| formula | symmetry | system | theory | result |
|---|---|---|---|---|
| TlRu(SO₄)₂ | R-3 | - | r²SCAN | formation energy per atom -1.30 eV/atom |
| Cs₂KNiF₆ | I4/mmm | - | r²SCAN+U | mass density 4.47 g/cc; energy above the convex hull of competing phases -25 meV atom⁻¹ |
| Fe₂BeSi | Fm-3m | spin polarization neglected | r²SCAN | V/N 9.5 Å3/atom |
| ordered Li₄Sn₀.₅Si₀.₅ | R-3m | - | the RPA on formation and cohesion (on PBEsol's orbitals) | cohesive energy in the random-phase approximation 2.21 eV/atom |
| Tl2HgO2 | Pnnm | - | r²SCAN+rVV10 | V/N 21.3 Å3/atom |
| orthorhombic SiP₂ | Pbam | - | r²SCAN+rVV10 | shear modulus G 19 GPa; modulus of elasticity 45 GPa |
| EuAlSi | P63/mmc | - | r²SCAN | formation energy per atom -0.55 eV/atom |
| CrNiP₄ | P2₁2₁2 | spin polarization neglected | r²SCAN | bulk elastic modulus 152 GPa |